DFT results

Within HISS, a vacancy on the Si site near the interface of HfO₂/SiO₂ on Si₀.₇₅Ge₀.₂₅(001) pseudomorphic to Si (d = 3.1 Å into Si₀.₇₅Ge₀.₂₅, measured from interface 1 (SiO₂ on the upper (001) face of Si₀.₇₅Ge₀.₂₅)) (remark: one site in one model; the same calculation in HSE06 missed its lab check) is found to have an E(+1/0) − EV, with EV of Si₀.₇₅Ge₀.₂₅ of 0.11 eV.
Within HSE06, interstitial H near the interface of SiO2 on Si0.75Ge0.25(001) strained to Si (1.0 Å into the amorphous SiO2 from interface 2, bonded to 1 O at charge +1, bonded to 1 Si at charge -1) (remark: one site in one model; a metastable level; its rebonding leaves an atom further out short of a bond; this method missed its lab check) is found to have an E(+1/0) − EV, with EV of Si₀.₇₅Ge₀.₂₅ of 0.68 eV, an E_CBM(Si₀.₇₅Ge₀.₂₅) − ε(+1/0) of 0.23 eV, an E(+1/0) − EV, with EV of amorphous SiO₂ of 5.00 eV, a thermodynamic transition level (+1/0), energy below the conduction band minimum of amorphous SiO₂ of 2.47 eV, an E(0/-1) − EV, with EV of Si₀.₇₅Ge₀.₂₅ of 0.65 eV and an E_CBM(Si₀.₇₅Ge₀.₂₅) − ε(0/-1) of 0.26 eV.
B on Si's site with added H near the interface of pseudomorphic Si0.75Ge0.25 on Si(001) (located in Si, interface 1 at a distance of 0.7 Å) was studied in TASK (remark: one site in one model; a metastable level in HSE06; the passivant doesn't stay bonded at the defect; the same calculation in HSE06 missed its lab check), where its E(-1/-2) − EV, with EV of Si₀.₇₅Ge₀.₂₅ equals 0.34 eV.